First-principles data

With HSE06 hybrid DFT, we obtain for Nb4Co3 (space group P6/mmm) a formation energy of 0.17 eV/atom.

Calculations on the (11-20) surface of BaReF6 (space group R-3m) (11.2 Å film) with HISS yield a largest spin moment on one atom of 1.834 μB.

Calculations on orthorhombic MgCu<sub>3</sub>O<sub>4</sub> (space group Cmmm, no. 65) with SevenNet-0 (machine-learned potential) yield a highest zone-centre vibration of the computed cell of 508.4 cm⁻¹.

Calculations on the neutral V<sub>Ni</sub> defect (site 1 of 2) in orthorhombic CrRhNi<sub>2</sub> (space group F222, no. 22) (32-atom cell) with r2SCAN meta-GGA (remark: doubtful) yield a mean outward shift of the defect site's first shell of neighbours of -0.013 Å and a largest shift of a host atom of 0.048 Å.